DFT results

formula; space group; case; method; result
As2SSe3Sr; P1, No. 1; -; PBEsol; bulk modulus 21 GPa
manganese aluminum; Pm-3m, No. 221; (110)-plane biaxial strain: +1.6%, cell clamped out of plane; r2SCAN; net moment 1.7 μB/atom